Computed values

- Au4Pt2Pd3 (space group C2/m): r2SCAN imaginary part of the interband dielectric function at 3 eV 10, imaginary part of the interband dielectric function at 5 eV 5.0
- Ga2Mg3Sr (space group C2/m): r2SCAN imaginary part of the interband dielectric function at 0.5 eV 47, imaginary part of the interband dielectric function at 0.75 eV 38, imaginary part of the interband dielectric function at 1 eV 31, imaginary part of the interband dielectric function at 1.25 eV 31, imaginary part of the interband dielectric function at 1.5 eV 24, imaginary part of the interband dielectric function at 2 eV 22
- GaZnSr2 (space group P4/mmm): r2SCAN imaginary part of the interband dielectric function at 3 eV 4.1, imaginary part of the interband dielectric function at 5 eV 4.4
- V6AuGa (space group Pm-3): r2SCAN imaginary part of the interband dielectric function at 3 eV 19, imaginary part of the interband dielectric function at 5 eV 8.5
- Zn2PdZr (space group Pmmn): r2SCAN imaginary part of the interband dielectric function at 3 eV 11, imaginary part of the interband dielectric function at 5 eV 14
- Yb2Ga (space group Pnma): r2SCAN imaginary part of the interband dielectric function at 0.5 eV 57, imaginary part of the interband dielectric function at 0.75 eV 31, imaginary part of the interband dielectric function at 1 eV 27, imaginary part of the interband dielectric function at 1.25 eV 28, imaginary part of the interband dielectric function at 1.5 eV 22, imaginary part of the interband dielectric function at 2 eV 20
- La2Rh2Ir3B4 (space group Fmmm): r2SCAN imaginary part of the interband dielectric function at 0.5 eV 23, imaginary part of the interband dielectric function at 0.75 eV 21, imaginary part of the interband dielectric function at 1 eV 26, imaginary part of the interband dielectric function at 1.25 eV 29, imaginary part of the interband dielectric function at 1.5 eV 20, imaginary part of the interband dielectric function at 2 eV 21
- AuAgCu (space group P21/m): r2SCAN imaginary part of the interband dielectric function at 0.5 eV 57, imaginary part of the interband dielectric function at 0.75 eV 45, imaginary part of the interband dielectric function at 1 eV 23, imaginary part of the interband dielectric function at 1.25 eV 16, imaginary part of the interband dielectric function at 1.5 eV 9.5, imaginary part of the interband dielectric function at 2 eV 6.6
- Ni6SnSb (space group P4/mmm): r2SCAN imaginary part of the interband dielectric function at 3 eV 8.6, imaginary part of the interband dielectric function at 5 eV 9.1
- YRh4CuGa2 (space group P4/mmm): r2SCAN imaginary part of the interband dielectric function at 3 eV 16, imaginary part of the interband dielectric function at 5 eV 6.6
- Rh2TiIn (space group Fm-3m): r2SCAN imaginary part of the interband dielectric function at 3 eV 29, imaginary part of the interband dielectric function at 5 eV 8.7
- InNi2Ca2 (space group Immm): r2SCAN imaginary part of the interband dielectric function at 0.5 eV 41, imaginary part of the interband dielectric function at 0.75 eV 22, imaginary part of the interband dielectric function at 1 eV 23, imaginary part of the interband dielectric function at 1.25 eV 18, imaginary part of the interband dielectric function at 1.5 eV 17, imaginary part of the interband dielectric function at 2 eV 16
- YbSeO4 (space group Cmcm): r2SCAN imaginary part of the interband dielectric function at 0.5 eV 12, imaginary part of the interband dielectric function at 0.75 eV 7.8, imaginary part of the interband dielectric function at 1 eV 5.8, imaginary part of the interband dielectric function at 1.25 eV 2.1, imaginary part of the interband dielectric function at 1.5 eV 0.46, imaginary part of the interband dielectric function at 2 eV 0.00
- YBa3Te4 (space group Cmmm): r2SCAN+rVV10 imaginary part of the interband dielectric function at 3 eV 3.9, imaginary part of the interband dielectric function at 5 eV 7.3
- Cu2Ni2La3Ge2Si2 (space group Immm): r2SCAN imaginary part of the interband dielectric function at 0.5 eV 66, imaginary part of the interband dielectric function at 0.75 eV 31, imaginary part of the interband dielectric function at 1 eV 23, imaginary part of the interband dielectric function at 1.25 eV 23, imaginary part of the interband dielectric function at 1.5 eV 17, imaginary part of the interband dielectric function at 2 eV 13
- Ni4La2GeP3 (space group P-4m2): r2SCAN imaginary part of the interband dielectric function at 3 eV 12, imaginary part of the interband dielectric function at 5 eV 9.6